Calculated properties

compound  case  functional  remark  result
free-standing (011) slab of polar orthorhombic (Pca21) HfO2 with 8 cation layers  polar axis: c, adsorbate: O as peroxide, atoms added per face per cell: 1, cell area: 37 Å²  LDA on r²SCAN+rVV10 geometries  not checked against measurements; includes the effect of the field from its faces' net charge; the bare film is only metastable; it may have no barrier to the lower form; only metastable  chemisorption energy per O from O2 as a peroxo species on the bare film (negative when favoured) -0.313 eV
free-standing (001) slab of polar orthorhombic (Pca21) Hf0.5Zr0.5O2 with 6 cation layers  slab with 2 H2O taken up per side in a 26 Å² cell, c as the polar axis, Hf planes alternating with Zr planes, positive/negative faces defined as cut  HSE06 on r²SCAN+rVV10 geometries  the same calculation in r2SCAN+rVV10 missed its lab check; the film left that phase as it relaxed, and what it became depends on the search; rough, as the bare film leaves this phase  energy of adsorption on the initially bare film, per H2O (negative when energetically favoured) -1.212 eV
isolated slab with 5 metal-atom layers built from bulk non-polar Pbcn ZrO2 in the (111) orientation  hkl in the 5.0 × 5.6 × 5.2 Å cell setting, O → 2 F substitution at a coverage of 2 per 48 Å² on each surface  PBEsol on r²SCAN+rVV10 geometries  not checked against measurements; the Pbcn crystal isn't quite a minimum; the bare film is only metastable  reaction energy ΔE_r of the pristine film with HF, releasing H2O, per O replaced by 2 F (negative if favourable) -2.259 eV